Computed values

[RPBE//rev-vdW-DF2] surface reaction RuO(CH2CHCH2)_ads → RuO_ads + CH2CHCH2_ads over Ru(0001): activation barrier relative to the adsorbed reactant = 0.82 eV
[rev-vdW-DF2] cleavage of nitrogen from surface-bound CH3C(CH2)(CH3)N, with CH3C(CH2)CH3 and N both staying adsorbed, on tetragonal WSi2(112) terminated by silicon (remark: this method missed its lab check): activation barrier relative to the adsorbed reactant = 0.71 eV
[optB88-vdW//rev-vdW-DF2] the reaction SiFCH3* → CH3* + SiF* on Si-terminated tetragonal MoSi2(112) (remark: the same calculation in rev-vdW-DF2 missed its lab check): activation barrier relative to the adsorbed reactant = 1.27 eV
[optB88-vdW//rev-vdW-DF2] surface reaction ScBr3_ads → ScBr2_ads + Br_ads on Al3Sc(111), Al/Sc termination (remark: the same calculation in rev-vdW-DF2 missed its lab check): activation barrier relative to the adsorbed reactant = 0.81 eV, saddle-point energy with respect to the gaseous reactant = -2.48 eV
[r2SCAN+rVV10//rev-vdW-DF2] elementary step Co(CO)(NO)* → Co(NO)* + CO* on CoSi2(110) with mixed Co/Si termination (remark: the same calculation in rev-vdW-DF2 missed its lab check; the surface itself rearranges; the saddle is mainly another motion than the bond's breaking): activation barrier relative to the adsorbed reactant = 0.12 eV
[RPBE//rev-vdW-DF2] the reaction CH3NH* → CH3N* + H* on Al-terminated RuAl(100): activation barrier relative to the adsorbed reactant = 1.46 eV
[optB88-vdW//rev-vdW-DF2] CH2OH(ads) → HCHO(ads) + H(ads) on Al-terminated Al3Ta(110) (remark: the same calculation in rev-vdW-DF2 missed its lab check): activation barrier relative to the adsorbed reactant = 0.62 eV
[optB88-vdW//rev-vdW-DF2] reaction MoCp(CO)2(NO)* → Mo(CO)2(NO)* + (Cp)* on Mo(111) (remark: the same calculation in rev-vdW-DF2 missed its lab check; it probably has a faster way to split): activation barrier relative to the adsorbed reactant = 0.71 eV, saddle-point energy with respect to the gaseous reactant = -4.60 eV
[optB88-vdW//rev-vdW-DF2] surface reaction C2H5_ads → CH3_ads + CH2_ads over Ni(111) (remark: the same calculation in rev-vdW-DF2 missed its lab check): activation barrier relative to the adsorbed reactant = 0.97 eV
[RPBE//rev-vdW-DF2] the reaction Al(N(CH3)2)F2* → Al(N(CH3)2)F* + F* on Al/Rh-terminated RhAl(110): activation barrier relative to the adsorbed reactant = 0.70 eV, saddle-point energy with respect to the gaseous reactant = -0.55 eV
[RPBE//rev-vdW-DF2] reaction Al(N(CH3)2)(iPr-amd)* → Al(iPr-amd)* + N(CH3)2* on Al/Co-terminated CoAl(110), iPr-amd: N,N'-diisopropylacetamidinate: activation barrier relative to the adsorbed reactant = 0.87 eV
[rev-vdW-DF2] reaction Mo(NH2)Cp2* → MoCp2(NH)* + H* on Mo/N-terminated β-Mo2N(001) (remark: this method missed its lab check): activation barrier relative to the adsorbed reactant = 1.14 eV
[RPBE//rev-vdW-DF2] transfer of hfac from adsorbed SiOC(CF3)(CHC(CF3)(O)) to the Cu(111) surface to leave an adsorbed Si atom, hfac: hexafluoroacetylacetonate (remark: only an estimate, as no saddle converged; the top lies below the separated reactants or products): activation barrier relative to the adsorbed reactant = -0.08 eV
[rev-vdW-DF2] reaction Al(CH3)* → Al* + CH3* on Al/Ni-terminated NiAl(110) precovered with 12.8 Al per nm², slab area 0.94 × 10⁻¹⁴ cm² per cell (remark: this method missed its lab check on clean surfaces' barriers): activation barrier relative to the adsorbed reactant = 0.65 eV, transition-state destabilisation relative to the clean surface, both energies referenced to the gas (positive = less stable) = -0.48 eV
[r2SCAN+rVV10//rev-vdW-DF2] the reaction Ir(EtCp)(cod)* → Ir(cod)* + (EtCp)* on Ir(111) precovered with 5.6 NH per nm², 1.61 nm² cell, cod: 1,5-cyclooctadiene (remark: the same calculation in rev-vdW-DF2 missed its lab check on clean surfaces' barriers; the layer has a lower arrangement that the search missed; the layer rearranges into a higher form than its reference, and a lower one may exist; the search may have missed a lower arrangement of the layer; the path may rise further; only an estimate, as no saddle converged): activation barrier relative to the adsorbed reactant = 2.08 eV, saddle-point energy with respect to the gaseous reactant = 0.67 eV
[rev-vdW-DF2] surface reaction CH3CH2CH2CH_ads → CH3CH2CH2C_ads + H_ads on NiSi(111), Ni/Si termination (remark: this method missed its lab check): activation barrier relative to the adsorbed reactant = 1.14 eV
[r2SCAN+rVV10//rev-vdW-DF2] surface reaction CCC_ads → C2_ads + C_ads over Rh(111) (remark: the same calculation in rev-vdW-DF2 missed its lab check; the barrier may be too low, as DFT didn't follow the whole path; the slab's lower magnetic state isn't used): activation barrier relative to the adsorbed reactant = 1.15 eV
[rev-vdW-DF2] dissociation of adsorbed CO2 into adsorbed CO and O on Co(0001) (remark: this method missed its lab check): activation barrier relative to the adsorbed reactant = 0.23 eV, saddle-point energy with respect to the gaseous reactant = 0.07 eV
[optB88-vdW//rev-vdW-DF2] the reaction NH* → H* + N* on Si-terminated MnP-type RhSi(011) (axes b < a < c) (remark: the same calculation in rev-vdW-DF2 missed its lab check): activation barrier relative to the adsorbed reactant = 1.68 eV
[r2SCAN+rVV10//rev-vdW-DF2] Si(CH3)3(a) → Si(CH3)2(a) + CH3(a), θ-CuAl2(001), Al termination (remark: the same calculation in rev-vdW-DF2 missed its lab check): activation barrier relative to the adsorbed reactant = 0.98 eV
[RPBE//rev-vdW-DF2] AlCl2F(ads) → AlCl2(ads) + F(ads) on Al-terminated Al3Ti(110): activation barrier relative to the adsorbed reactant = 0.55 eV, saddle-point energy with respect to the gaseous reactant = -0.82 eV
[r2SCAN+rVV10//rev-vdW-DF2] loss of one Br atom from adsorbed SiBr3I to the surface, forming SiBr2I* and Br*, on Si-terminated TiSi2 (C54) (111) (remark: the same calculation in rev-vdW-DF2 missed its lab check): activation barrier relative to the adsorbed reactant = 0.42 eV, saddle-point energy with respect to the gaseous reactant = -0.09 eV
[RPBE//rev-vdW-DF2] dissociation of adsorbed HCOOH into adsorbed HCOO and H on W(110): activation barrier relative to the adsorbed reactant = 0.67 eV, saddle-point energy with respect to the gaseous reactant = -0.11 eV
[rev-vdW-DF2] the reaction Al(CH3CH(CH2)CH3)Cl2* → Al(CH3CH(CH2)CH3)Cl* + Cl* on Al/Ir-terminated IrAl(110) (remark: this method missed its lab check; the saddle has no imaginary mode on a rigid slab): activation barrier relative to the adsorbed reactant = 0.31 eV, saddle-point energy with respect to the gaseous reactant = -1.85 eV
[r2SCAN+rVV10//rev-vdW-DF2] surface reaction TiCl2(a) → TiCl(a) + Cl(a) on the Si termination of TiSi(210) (unit cell axes b < c < a) (remark: the same calculation in rev-vdW-DF2 missed its lab check; the top lies below the separated reactants or products): activation barrier relative to the adsorbed reactant = 1.00 eV
[RPBE//rev-vdW-DF2] the reaction CH2C(CH2)NC* → CH2CCH2* + CN* on Ni-terminated δ-Ni2Si(100) (axes b < a < c): activation barrier relative to the adsorbed reactant = 1.30 eV
[RPBE//rev-vdW-DF2] CH2C(CH)CH_ads → CH2C(C)CH_ads + H_ads step on the Ru/Si-terminated surface of CsCl-type RuSi(110): activation barrier relative to the adsorbed reactant = 0.62 eV
[rev-vdW-DF2] the reaction Ta(HBr)NBr* → TaNBr* + HBr* on N-terminated ε-TaN(10-11) (remark: this method missed its lab check): activation barrier relative to the adsorbed reactant = 0.24 eV
[optB88-vdW//rev-vdW-DF2] SiO dissociation step on Co/Si-terminated CoSi(100) (SiO(a) → O(a) + Si(a)) (remark: the same calculation in rev-vdW-DF2 missed its lab check): activation barrier relative to the adsorbed reactant = 0.56 eV, saddle-point energy with respect to the gaseous reactant = -1.85 eV
[r2SCAN+rVV10//rev-vdW-DF2] the reaction CH3CH(CH3)OH* → CH3CH(CH3)O* + H* on Al-terminated γ-TiAl(110) (remark: the same calculation in rev-vdW-DF2 missed its lab check; the slab's lower magnetic state isn't used): activation barrier relative to the adsorbed reactant = 0.45 eV, saddle-point energy with respect to the gaseous reactant = -0.48 eV
[r2SCAN+rVV10//rev-vdW-DF2] SiClI(ads) → SiCl(ads) + I(ads) on Si-terminated TaSi2(10-12) (remark: the same calculation in rev-vdW-DF2 missed its lab check): activation barrier relative to the adsorbed reactant = 0.04 eV